Calculated properties

formula; symmetry; case; method; remark; result
gas-phase dissociative ionization e⁻ + AlMe3(PMe3) → AlMe3⁺ + PMe3 + 2 e⁻; -; -; PBE0-D3(BJ)//ωB97X-D3(BJ); not checked against measurements; E_th (thermochemical, 0 K) 9.76 eV
N substituting for O in a W(110)/monoclinic HfO₂(010)/W(110) stack; -; site in the monoclinic-phase HfO₂ film with 3 Hf bonds, 9.8 Å from the electrode's outermost plane at interface 1, 9.4×10¹³ cm⁻²; LAK; "one site in one model; not checked against measurements"; E^f at E_F of the metal electrode, vs. N₂ and O₂ molecules 3.84 eV
decomposition of surface-bound Mo(CH₃)Cl₂ to surface-bound Mo(CH₃)Cl and chlorine adatom on Mo(110); -; -; r²SCAN+rVV10//rev-vdW-DF2; this method puts whole depositions too far uphill; reaction energy with each species adsorbed separately -0.79 eV
Al/Rh-terminated (110) face of RhAl with one silver atom substituted at a top-layer aluminum site; -; -; RPBE on rescaled rev-vdW-DF2 geometries; the same calculation in rev-vdW-DF2 missed its lab check on pure metals; "Ag-for-Al substitution energy vs. solid silver and aluminum 1.71 eV; E_segr from a like site at 4.3 Å depth to this site (negative if exothermic) -1.03 eV"
diamond cubic Si; Fd-3m; C on Si's site next to a vacancy of Si, in the lowest form on its migration path; HSE06; "a rival form or path lies close; the same calculation in r2SCAN missed its lab check"; "lowest principal value of the force dipole tensor at defect charge q = -1, Fermi level at the top of the valence band (positive when it dilates the crystal) -36.2 eV; median eigenvalue of P_ij for q = -1 and E_F = E_v (positive = lattice expansion) -18.9 eV; largest principal elastic dipole component, q = -1, Fermi level referenced to and set at the VBM (positive sign for lattice dilation) -4.7 eV"
gaseous GaOI⁻; -; doublet, anion of: iodooxogallium; ωB97X-D3(BJ); -; "harmonic vibrational frequency of mode 1 of 3 (ascending order) 113 1/cm; harmonic vibrational frequency of mode 2 of 3 (ascending order) 181 1/cm; harmonic vibrational frequency of mode 3 of 3 (ascending order) 788 1/cm"
La7Ir3; P63mc; r2SCAN structure; LAK; -; "product of bulk resistivity and electron mean free path for current along a, with constant mean free path 34.1 ×10⁻¹⁶ Ω m²; (ρ₀λ)_c, constant mean free path 21.2 ×10⁻¹⁶ Ω m²; ρ_0λ from the directionally averaged conductivity in the constant-mean-free-path approximation 28.3 ×10⁻¹⁶ Ω m²"
a 4-atom Mo cluster on TiN(111), with a full layer of NH in the places of the next N; -; unreacted with the surface; RPBE; "the same calculation in r2SCAN+rVV10 missed its lab check; rests on an intact structure that is metastable against reacting with the surface; an idealized termination; the flat form isn't level"; energy of the heaped or upright form less the flat-lying form -3.08 eV